First-principles data

TPSS gives Ba5Sn intermetallic in P4/mmm (remark: doubtful: it includes the strain energy of another functional's geometry) a formation enthalpy of -0.2 eV per atom.
TM predicts that CoNi6Cu5 intermetallic in Immm (remark: doubtful: it includes the strain energy of another functional's geometry) has a formation enthalpy of 0.1 eV per atom.
mBEEF gives Hf8Cr intermetallic in I4/mmm (remark: doubtful: it includes the strain energy of another functional's geometry) a formation enthalpy of 0.2 eV per atom.
In the lab, CdSiO3 (phase not stated) shows a formation enthalpy of -2.3509 eV/atom (298 K). DFT (PBEsol) predicts that CdSiO3 in R-3 has a formation enthalpy of -2.1 eV per atom.
vdW-DF-C09 gives Y2CoCrO6 in R-3 (remark: doubtful: it includes the strain energy of another functional's geometry) a formation enthalpy of -2.8 eV per atom.
r²SCAN+D3(BJ) gives C8H10INO in P-1 a formation enthalpy of -0.3 eV per atom.
mBEEF predicts that PtCuGaZn intermetallic in F-43m has a formation enthalpy of -0.4 eV per atom.
HSE06 hybrid DFT predicts that BiAg2SbSe4 in Cmme (remark: doubtful: it includes the strain energy of another functional's geometry) has a formation enthalpy of -0.2 eV per atom.